Simulation summary

P21/c Hf₀.₅Zr₀.₅O₂ with 12.5% of the cations replaced by Sm, charge-balanced by O vacancies at 3.12% site concentration, 0 GPa, Hf₁₄Zr₁₄Sm₄O₆₂ quasirandom supercell, single configuration
functional: r2SCAN+rVV10
mean Born charge of samarium: 4.05 e
mean Born charge of hafnium: 5.13 e
mean Born charge of zirconium: 5.19 e
mean Born charge of oxygen: -2.59 e

tetragonal (P42/nmc) ZrO2 with Sm on 18.8% of the cation sites and compensating vacancies on 4.69% of the O sites, stress-free, one quasi-random Zr26Sm6O61 cell
functional: r2SCAN+rVV10
remark: the tetragonal cell is distorted, and is tetragonal only on average; the cell is held, and may deform if free; nearer to cubic than to tetragonal
mean Born charge of samarium: 4.09 e
mean Born charge of zirconium: 5.37 e
mean Born charge of oxygen: -2.69 e

P21/c ZrO₂ with 6.25% of the cations replaced by Sm, charge-balanced by O vacancies at 1.56% site concentration, 0 GPa, Zr₃₀Sm₂O₆₃ quasirandom supercell, single configuration
functional: r2SCAN+rVV10
mean Born charge of samarium: 4.03 e
mean Born charge of zirconium: 5.27 e
mean Born charge of oxygen: -2.64 e

HfO₂ (polar orthorhombic Pca2₁) doped with Sm on 12.5% of the cation sublattice and charge-balanced by vacancies on 3.12% of O sites, 0 GPa, Hf₂₈Sm₄O₆₂ quasirandom supercell, single configuration
functional: r2SCAN+rVV10
mean Born charge of samarium: 4.06 e
mean Born charge of hafnium: 5.14 e
mean Born charge of oxygen: -2.58 e

P21/c HfO₂ with 18.8% of the cations replaced by Sm, charge-balanced by O vacancies at 4.69% site concentration, 0 GPa, Hf₂₆Sm₆O₆₁ quasirandom supercell, single configuration
functional: r2SCAN+rVV10
mean Born charge of samarium: 3.99 e
mean Born charge of hafnium: 5.06 e
mean Born charge of oxygen: -2.55 e